{"compound": "β-SiB3(110) covered by wurtzite-stannite Cu2MgSiSe4(010)", "method": "r2SCAN+rVV10", "interface separation energy [J/m²]": 1.19, "smallest cross-interface atomic separation [angstrom]": 2.02, "interfacial dipole [eV]": 0.24}
{"compound": "HfO2(010) [Pbca] covered by orthorhombic Gd3NbO7(010)", "method": "r2SCAN+rVV10", "interface separation energy [J/m²]": 1.85, "smallest cross-interface atomic separation [angstrom]": 1.99, "interfacial dipole [eV]": 0.46}
{"compound": "half-Heusler YPtSb(100) covered by tetragonal Sr4As2O(001)", "method": "r2SCAN+rVV10", "interface separation energy [J/m²]": 1.36, "smallest cross-interface atomic separation [angstrom]": 2.80, "interfacial dipole [eV]": -1.89}
{"compound": "La2Sb on AlGaN2(10-10)", "method": "r2SCAN with HSE06 band edges", "remark": "this method failed its lab check", "n-type barrier height [eV]": 1.41, "p-type barrier height [eV]": 2.77}
{"compound": "cubic BaZrO3(100) covered by tetragonal Pb2ZrTiO6(110) [perovskite (100)]", "method": "r2SCAN+rVV10", "interface separation energy [J/m²]": 2.84, "smallest cross-interface atomic separation [angstrom]": 1.94, "interfacial dipole [eV]": 1.75}
{"compound": "Fm-3m ScAs(100) on P63/mmc K3P(10-11)", "method": "r2SCAN+rVV10", "remark": "this method failed a lab check: work of separation", "interface separation energy [J/m²]": 0.46}
{"compound": "cubic CaO(100) covered by rhombohedral RbErO2(0001)", "method": "r2SCAN+rVV10", "interface separation energy [J/m²]": 0.17, "smallest cross-interface atomic separation [angstrom]": 3.57, "interfacial dipole [eV]": -0.21}
{"compound": "Au(001)/Al2O3(100) (β-gallia type) interface", "method": "r2SCAN+rVV10", "interfacial spacing d [angstrom]": 2.84}
{"compound": "tetragonal Ca4Sb2O(001) covered by tetragonal CuBSe2(101)", "method": "r2SCAN+rVV10", "interface separation energy [J/m²]": 1.04, "smallest cross-interface atomic separation [angstrom]": 2.50, "interfacial dipole [eV]": 0.80}
{"compound": "Si(110) covered by PdSi, with Ge segregated at the interface", "method": "r2SCAN with HSE06 band edges", "remark": "this method failed its lab check", "n-type barrier height [eV]": 0.64, "p-type barrier height [eV]": 0.48}
{"compound": "La0.5Bi0.5ScO3–BaTiO3 heterointerface, pseudomorphic on Ca0.5Pb0.5Zr0.75Ti0.25O3(001)", "method": "a dielectric-dependent hybrid+SOC", "VBO (La0.5Bi0.5ScO3 − BaTiO3) [eV]": 0.636, "calculated band gap of La0.5Bi0.5ScO3 [eV]": 3.833, "calculated band gap of BaTiO3 [eV]": 3.146}
{"compound": "orthorhombic BaGeO3(001) covered by cubic LaMg2(100)", "method": "r2SCAN+rVV10", "smallest cross-interface atomic separation [angstrom]": 2.00, "interfacial dipole [eV]": 1.85}